Computed values

monoclinic ZrO2 (space group P21/c), Si on Zr's site next to interstitial H, charge 0, spin 1/2, about C1 symmetry, nucleus: Zr with 7 O at 2.04 to 2.27 Å, 3.37 Å from the atom with the most spin by r2SCAN on HSE06 geometries (remark: this charge is never the stable one; the isotropic part is numerically unsure by about 3 MHz; the isotropic part lacks core polarization; in a test radical the isotropic part was over 25% off the all-electron value) => ⁹¹Zr isotropic hyperfine coupling constant -6.46 MHz